- Zr2N2O [C2/m], (010) surface, 6.4 Å film: r2SCAN ionization potential 4.49 eV
- monoclinic Fr5Br2I3(110) [C2/m, No. 12], 20.3 Å film: r2SCAN+rVV10 ionization potential 5.34 eV
- trigonal CsPbBiCl6(11-20) [P312, No. 149], 7.3 Å film: PBEsol+D3(BJ) ionization potential 6.70 eV
- trigonal BaCu2Se2(11-20) [P-3m1, No. 164], 10.4 Å film: HISS+SOC ionization potential 4.22 eV
- SrIn2SnO6, thin (11-20)-oriented layer, about 11 Å thick (on the ordered crystal's own axes), with Se for the outermost O: r2SCAN ionization potential 6.53 eV
- monoclinic Pb3Sn3SeTe5(110) [P2/m, No. 10], 7.7 Å film: HISS ionization potential 5.17 eV
- monoclinic VSn2S5Se [Cm, No. 8], nanosheet, 2 layers: r2SCAN+D3(BJ) (remark: doubtful) ionization potential 6.30 eV
- MgCdS2, thin (010)-oriented layer, about 13 Å thick, with Sn for the outermost Mg: HISS ionization potential 4.27 eV